Calculated properties

Crystal & Symmetry & Case & Theory & Remark & VBM depth below vacuum [eV] \\
\hline
Ca2MgMoO6 & P21/c & (010) surface & DFT (PBEsol) & - & 6.3 \\
Li3Pr2(BO3)3 & P21/c & (100) surface & r2SCAN meta-GGA & 4f levels left out & 5.1 \\
(0001) Li$_{2}$CoO$_{2}$ surface & P$\bar{3}$m1, no. 164 & - & r2SCAN+U+rVV10 & - & 3.1 \\
(0001) Rb$_{4}$Hf$_{5}$O$_{12}$ surface & P$\bar{3}$, no. 147 & - & r2SCAN+rVV10 & - & 4.0 \\
(11$\bar{2}$0) PbMgAl$_{2}$Mo$_{3}$O$_{11}$ surface & P6$_{3}$mc, no. 186 & - & r2SCAN meta-GGA & - & 5.2 \\
Ge(SeO3)(TeO3) & P213 & (100) surface & r2SCAN+rVV10 & - & 7.0 \\
(10$\bar{1}$4) CaPbS$_{2}$ surface & R$\bar{3}$m, no. 166 & - & r2SCAN+rVV10 & - & 4.5 \\
(0001) Ta$_{2}$Si$_{3}$N$_{6}$ surface & R$\bar{3}$m, no. 166 & - & r2SCAN meta-GGA & - & 5.5 \\
(010) BiCuO$_{2}$ surface & P2/c, no. 13 & - & r2SCAN+U+rVV10 & - & 4.2 \\
TlSbO3 & P6322 & (0001) surface & r2SCAN+rVV10 & - & 5.5 \\
Hf2Ta4Os2Rh5Sb5Te2 & C2 & (001) surface & r2SCAN meta-GGA & - & 4.1 \\
(211) cubic Dy$_{2}$Ge$_{2}$O$_{7}$ surface & - & - & r2SCAN meta-GGA & 4f levels left out & 6.1 \\
(0001) PbTaSbO$_{6}$ surface & P312, no. 149 & - & r2SCAN meta-GGA & - & 5.9 \\
(001) AlAsSe$_{3}$ surface & C2/m, no. 12 & - & r2SCAN+D4 & - & 6.1 \\
(101) InSe surface & Pnnm, no. 58 & - & r2SCAN+rVV10 & - & 5.5 \\
(401) Mg$_{4}$Zn$_{3}$O$_{7}$ surface & C2/m, no. 12 & - & r2SCAN meta-GGA & - & 4.7 \\
(010) Zr$_{6}$VBr$_{11}$ surface & P$\bar{1}$, no. 2 & - & r2SCAN+rVV10 & - & 4.6 \\
(01$\bar{1}$1) A-type La$_{2}$O$_{3}$ surface & - & - & r2SCAN meta-GGA & - & 5.0 \\
(001) CsTlTi$_{2}$O$_{5}$ surface & P2$_{1}$/c, no. 14 & - & r2SCAN meta-GGA & - & 5.1 \\
MgGaAlO4 & Imma & (001) surface & r2SCAN meta-GGA & - & 8.4 \\
(001) KCu$_{6}$O$_{8}$ surface & C2/m, no. 12 & - & r2SCAN+U+rVV10 & - & 5.2 \\
(001) BeSi$_{3}$As$_{2}$ surface & I$\bar{4}$m2, no. 119 & - & r2SCAN meta-GGA & - & 4.9 \\
(0001) ZnGeO$_{3}$ surface & P3$_{1}$12, no. 151 & - & r2SCAN meta-GGA & - & 6.7 \\
(310) Ba$_{4}$LaSbSe$_{4}$ surface & I4/m, no. 87 & - & r2SCAN+rVV10 & - & 3.5 \\